DFT results

cubic NiRh3Si8 (Pm-3m, #221) / DFT (LDA) (remark: doubtful: it includes the strain energy of another functional's geometry) / alloy formation enthalpy from the Fm-3m parent compounds NiSi2 and RhSi2 -24.59 meV atom⁻¹